We ran HSE06 on the tetragonal In1 Se4 Y5 (110) surface [No. 87] (12.9 Å film) and found that its theoretical VBM–CBM gap is 0.00 eV. When Rh substituting for Mo in D019 MoCo3 [P63/mmc] (1 in 6) is calculated with PBEsol, the a-axis lattice constant is 5.041 angstrom, the lattice constant c is 4.033 angstrom, the ⟨d$_{NN}$⟩ (dopant site, 12-fold coordination) is 2.512 angstrom and the lattice volume change on a per-atom basis is 0.142 %. When monoclinic Al2 Ga1 In7 P8 Sb2 [No. 6] is calculated with MACE-MPA-0+D3(BJ) (machine-learned potential), the polycrystalline shear modulus in the Voigt-Reuss-Hill approximation is 24.61 GPa, the E$_{VRH}$ is 65.94 GPa, the max. Γ phonon freq. (computed cell) is 421.5 cm⁻¹, the enthalpy of mixing ΔH$_{mix}$ from the R3m end members In$_{4}$AlP$_{4}$Sb and Ga$_{4}$AlP$_{4}$Sb is 10.41 meV/atom, the Poisson's ratio from the Hill-averaged bulk and shear moduli is 0.340 and the Vickers hardness predicted by an empirical model is 3.716 GPa. When the H$_{\mathrm{i}}^{0}$ defect in rhombohedral As3 B1 Ga4 Sb2 [No. 160] (40-atom cell) is calculated with LDA, the theoretical occupied-unoccupied gap is 0.000 eV. We ran vdW-DF-C09 on the Pd$_{\mathrm{Pt}}^{0}$ defect in orthorhombic La4 Pd3 Pt1 [No. 25] (32-atom cell, from the pure elements) (remark: doubtful: it includes the strain energy of another functional's geometry) and found that its E$_{form}$ is 0.66 eV. We ran HISS on the hexagonal Co5 Cu1 (11-20) surface [No. 187] (3.7 Å film) (remark: doubtful: the run may have ended in a false, metastable or unconverged electronic or spin state) and found that its net magnetization is 1.69 μ_B/atom. We ran PBEsol on the monoclinic Fe2 Ni5 Pt2 (001) surface [No. 12] (18.7 Å film) and found that its density of states within about 0.2 eV of the Fermi energy is 1.083 states/eV per atom, its spin polarization P close to the Fermi level is -66.02 % and its largest atomic spin magnetic moment is 2.946 Bohr magnetons. When the trigonal Bi1 Br6 Hg1 Rb1 (11-20) surface [No. 149] (14.6 Å film) is calculated with r2SCAN+SOC (remark: doubtful: it includes the strain energy of another functional's geometry), the surface energy per unit area is 0.06 J m-2. We ran AM05 on the (110) surface of HfTa3Si2 [Fmm2] (4.4 Å film) and found that its density of states within about 0.2 eV of the Fermi energy is 0.774 states/eV per atom. When the V$_{\mathrm{Li}}^{0}$ defect in trigonal Be2 Li1 Na1 P2 [No. 164] (54-atom cell, from the pure elements) is calculated with PBEsol+D3(BJ) (remark: doubtful: it includes the strain energy of another functional's geometry), the E$_{form}$ is 2.74 eV. We ran HSE06 on orthorhombic Pb1 Rh3 [No. 69] and found that its cell volume per atom is 15.5 Å³/atom. We ran r2SCAN+rVV10 on the Cd$_{\mathrm{Bi}}$ defect (site 1 of 2) in monoclinic Bi2 O4 Sr1 [No. 12] (1 in 8) and found that its theoretical largest energy gap near the Fermi level is 1.760 eV and its theoretical occupied-unoccupied gap is 0.763 eV. When MgLaCd [Cmcm] is calculated with r2SCAN, the average bond length from Cd to its 14 closest atoms is 3.572 angstrom. When the (001) surface of SrMgGe [Pnma] (8.5 Å film) is calculated with HSE06, the VBM depth below vacuum is 2.50 eV. We ran GAM on orthorhombic Hf1 Si1 W1 [No. 62] and found that its density of states within about 0.4 eV of the Fermi energy is 0.402 states/eV per atom. We ran HSE06 on the Rh$_{\mathrm{i}}^{0}$ defect in tetragonal Pt1 Rh1 Si2 Y1 [No. 119] (25-atom cell) and found that its density of states within about 0.4 eV of the Fermi energy is 0.343 states/eV per atom. We ran PBEsol on the (010) surface of Pd5Au4Ag2 [P-1] (9.6 Å film) and found that its surface energy per unit area is 1.59 J m-2. We ran N12 on monoclinic Ca1 N2 Si2 Sr1 [No. 11] and found that its density of states within about 0.4 eV of the Fermi energy is 0.136 states/eV per atom. When the V$_{\mathrm{Zn}}^{0}$ defect (site 6 of 6) in monoclinic S2 Se1 Zn3 [No. 6] (24-atom cell, from the pure elements) is calculated with r2SCAN+rVV10, the E$_{form}$ is 4.21 eV. When rhombohedral Cd1 Co8 Si6 Zn1 [No. 146] is calculated with PBEsol, the density of states within about 0.4 eV of the Fermi energy is 0.748 states/eV per atom, the spin polarization P close to the Fermi level is -24.45 %, the largest atomic spin magnetic moment is 0.432 Bohr magnetons and the enthalpy of mixing ΔH$_{mix}$ from the R3 end members Co$_{4}$ZnSi$_{3}$ and Co$_{4}$CdSi$_{3}$ is 4.864 meV/atom. When the Ag$_{\mathrm{Cu}}$ defect in tetragonal Cu1 Pd6 Pt1 [No. 123] (1 in 4) is calculated with r2SCAN+SOC (remark: doubtful: it includes the strain energy of another functional's geometry), the substitutional energy is 0.22 eV. When the tetragonal Ni3 Sc2 Y1 (110) surface [No. 123] (6.8 Å film) is calculated with PBEsol (remark: doubtful), the density of states within about 0.2 eV of the Fermi energy is 0.747 states/eV per atom. When the Re$_{\mathrm{Ga}}$ defect (site 2 of 2) in gamma-gallium selenide [No. 160] (12.5% Re) is calculated with LDA (remark: doubtful: the moment doesn't fit the electron count, so bands are partly filled on this k-mesh), the theoretical occupied-unoccupied gap is 0.000 eV. When the (100) surface of CsRbBr2F2 [I4mm] (8.3 Å film) is calculated with HSEsol+SOC, the theoretical minimum direct band gap is 2.956 eV.